Simulation summary

With r²SCAN, we obtain for BaHfP2 (R-3m) an incompressibility of 77 GPa. Calculations on Cd<sub>3</sub>HgS<sub>3</sub>Se (P4/mmm) with PBEsol yield a ΔE<sub>f</sub> of -0.39 eV/atom. Calculations on TiS (P-6m2) (under biaxial strain of +0.8% in the (11-20) plane) with MVS yield an electronic DOS in a window of about ±0.2 eV centered on the Fermi energy of 0.155 states/eV per atom and an average Fermi velocity of 2.374 10⁵ m/s. Calculations on Fe<sub>6</sub>Al<sub>2</sub>N (P4/mmm) with PET-OMat-S (machine-learned potential) yield a softest optical mode frequency at q = 0 (negative if unstable) of 140.1 cm-1.